GGA-PBE run on ordered Cs0.75Rb0.25Cl (Cmmm, no. 65), under biaxial strain of +2% in the (001) plane, other dimensions fixed finished: computed lowest direct band-gap energy E_dir = 4.738 eV
PBE+D3(BJ) run on ordered Cd0.5Hg0.5Br2 (P-4m2, no. 115), under biaxial strain of +1.5% in the (001) plane, other dimensions fixed finished: E(ε) − E(0) = 1.294 meV/atom, average in-plane stress (tensile positive) = 0.517 GPa
AM05 run on Ca3FeN3 (P63/m, no. 176), +0.5% biaxial strain parallel to (0001) finished: net spin moment = 0.0 μ_B/atom
rigid-ion Morse (force field) run on GeSi2O6 (C2, no. 5), under biaxial strain of +1% in the (001) plane, other dimensions fixed finished: E(ε) − E(0) = 0.621 meV/atom, average in-plane stress (tensile positive) = 0.712 GPa
r²SCAN run on TaNb6N7 (R-3, no. 148), at 3 GPa finished: volume strain ε_V = -0.945 %
PET-MAD-S 1.6 (machine-learned potential) run on BaIn2P2 (P63/mmc, no. 194) finished: G_Hill = 31.53 GPa, Hill Young's modulus E_H = 78.61 GPa, elastic stiffness constant C11 = 92.00 GPa, elastic stiffness constant C12 = 29.25 GPa, elastic stiffness constant C13 = 30.62 GPa, elastic stiffness constant C33 = 100.7 GPa
LDA run on h-boron nitride (P63/mmc, no. 194) (remark: doubtful: it includes the strain energy of another functional's geometry) finished: E_form = -1.7 eV/atom [observed: formation enthalpy = -254.4 kJ/mol (hexagonal, 298 K)]
EAM (force field) run on L21 Co2FeAl, uniaxial [001] strain of +1% finished: mean atomic volume = 12 Å3/atom
r²SCAN run on LiTaP3O10H (C2, no. 5) finished: computed band gap E_g = 0.8 eV
MACE-MPA-0 (machine-learned potential) run on MnCrAl2 (Fm-3m, no. 225) finished: E_form = -0.1 eV/atom
LDA run on AlB5As6 (P-6m2, no. 187) (remark: without LO-TO splitting) finished: highest-frequency Γ mode without LO–TO splitting = 750 1/cm
MACE-MPA-0 (machine-learned potential) run on ZnGa2GeO6 (I4/m, no. 87) (remark: without LO-TO splitting) finished: highest-frequency Γ mode without LO–TO splitting = 1108 1/cm
LDA run on ordered InP0.5Sb0.5 (P3m1, no. 156), at 2 GPa finished: computed band gap E_g = 0.0 eV
GGA-PBEsol run on InGa2N2As (Imm2, no. 44) finished: mean atomic volume = 16 Å3/atom
SevenNet-l3i5 (machine-learned potential) run on WMoN2 (Imm2), +1% uniaxial strain along [100], other dimensions held finished: E(ε) − E(0) = 1.524 meV/atom, uniaxial stress σ (positive in tension) = 4.701 GPa
MEAM (force field) run on CoCu3 (Pmmm, no. 47), +1% biaxial strain parallel to (001) finished: E(ε) − E(0) = 1.886 meV/atom, average in-plane stress (tensile positive) = 2.626 GPa